Computed values

Calculations on HgCd₃TeS₃ in Cm with Stillinger-Weber (force field) yield a modulus of rigidity (Hill average) of 29.96 GPa, a Hill-averaged Young's modulus of 76.48 GPa, a highest Γ-point phonon frequency of the simulation cell of 361.4 cm-1, a ΔH_mix relative to Cd₃HgTe₄ (Cm) and Cd₃HgS₄ (Cm) of 34.15 meV atom⁻¹, a ν_VRH of 0.276 and a longitudinal acoustic velocity (polycrystalline average) of 4.065 km/s. With DFT (PBE), we obtain for a FeNaAs(100) slab in P4/nmm (9.7 Å film) (remark: doubtful: it includes the strain energy of another functional's geometry) a surface formation energy of 1.0 J m-2. Calculations on a 2D slab of Sc₃Sb₃Se₂STe₆ with DFT (PBEsol) (remark: doubtful) yield an E_vac − E_CBM of 3.5 eV. With DFT (r2SCAN), we obtain for Hf_Sc in rock-salt ScP (1 in 16) a cell parameter a of 5.314 Å, an average nearest-neighbor distance at the 6-coordinate dopant site of 2.631 Å and a volume change per atom of -0.653 %. With DFT (PBE), we obtain for ZrHfCs₄Br₁₂ in R-3m (remark: doubtful: it includes the strain energy of another functional's geometry) a formation energy from the elements of -2.1 eV/atom. With DFT (r2SCAN), we obtain for the (110) surface of BN in F-43m (9.0 Å film) an E_vac − E_CBM of 4.0 eV. In experiments on BN (cubic, F-43m), the electron affinity is -0.3 eV. With DFT (PBE), we obtain for a Ni(001) slab (5.2 Å film) (remark: doubtful: it includes the strain energy of another functional's geometry) a surface formation energy of 2.2 J m-2. When Ni (Fm-3m) is measured, the mean surface energy is 2.28 J/m² (crystal-vapor). With DFT (PBE), we obtain for the (100) surface of BAlN2 in Pmn21 (4.2 Å film) an E_vac − E_CBM of 3.0 eV.